## MgO, defect pair of a B-for-Mg substitution and a Sc-for-Mg substitution, charge state +1, Cs symmetry
r2SCAN results
mean B–O distance (defect B to 3 O neighbours): 1.545 Å
net integrated spin magnetization: 1 Bohr magnetons